HSE06 run on BaVSn2F8 (space group P-1), (010) surface, 11.0 Å film finished: total magnetic moment per atom = 0.2 μB per atom
r2SCAN run on AlB3N4 (space group P-43m), neutral missing N atom (v_N), 64-atom cell finished: calculated largest energy gap near the Fermi level = 2.227 eV, calculated ε(lowest unoccupied) − ε(highest occupied) = 0.000 eV
optPBE-vdW run on ZnO (space group F-43m), Ag substituting for Zn, 1 in 16 finished: substitution energy = 3.8 eV
vdW-DF3-opt2 run on Co2AlSi2 (space group P-3m1), Be substituting for Si, 8.33% Be finished: density of electronic states g(E) within roughly 0.4 eV on either side of the Fermi level = 0.433 states/eV per atom